| Formula | System | Method | Remark | Result |
|---|---|---|---|---|
| GaP(001)-2×2:H | neutral O atom on P's site, one H on each dimer, 1.18 nm² cell | r²SCAN+rVV10 | this method missed its lab check; includes a rearrangement of the surface | segregation energy from the ninth atomic layer to the third atomic layer (negative if favourable) -0.56 eV; segregation energy from the ninth atomic layer to the seventh atomic layer (negative if favourable) -0.02 eV |
| c(4×4)β reconstruction of clean GaAs(001) | neutral Cd atom on Ga's site, 1.28 nm² cell | r²SCAN+rVV10 | this method missed its lab check; may include the trapping of the dopant's carrier | segregation energy from the ninth atomic layer to the third atomic layer (negative if favourable) -0.46 eV; segregation energy from the ninth atomic layer to the fifth atomic layer (negative if favourable) -0.08 eV; segregation energy from the ninth atomic layer to the seventh atomic layer (negative if favourable) -0.05 eV |